a slab model of the monoclinic ZrO2 (111) surface (P21/c, free-standing, 5 cation layers) (surface oxygen replaced by fluorine (2 F per O), 4 O exchanged per side per 49 Å²) was studied in r²SCAN+rVV10 (remark: not checked against measurements), where its interlayer separation Δz between cation planes 1 and 2 (plane 1 at the surface, two-face average) equals 2.919 Å and its interlayer separation Δz between cation planes 2 and 3 (plane 1 at the surface, two-face average) equals 2.839 Å.